Q: What does r2SCAN+rVV10 give for GeH4 adsorbed at aminated monoclinic HfO2(001) (bridging NH2: 3.8 nm⁻², bridging OH: 3.8 nm⁻²) (undissociated, 0.95 molecules/nm²) (remark: the surface is metastable, as it has a lower form)?
A: The shortest bond from adsorbate H to surface Hf is 2.64 Å and the largest change in Ge-H bond length on adsorption is 0.007 Å.